DFT results

PBEsol run on Sc2Rh4PbBi (P4/mmm) finished: net spin moment = 0.00 μB/atom
r2SCAN run on ZrSnN2 (R3m) finished: net spin moment = 0.00 μB/atom
r2SCAN run on Ba2CaF6 (P-62m) finished: net spin moment = 0.00 μB/atom
r2SCAN run on Au2HgTl2Bi (Fmm2) finished: net spin moment = 0.00 μB/atom